| Compound | Symmetry | System | Method | Remark | net spin magnetisation per cell [μ_B] | Maximum site-projected spin moment [μ_B] |
|---|---|---|---|---|---|---|
| Sc3InS6 | R3 | As substituting for S (site 2 of 2), 16.7% As | PBEsol | doubtful: the moment doesn't fit the electron count, so bands are partly filled on this k-mesh | 0.776 | 0.308 |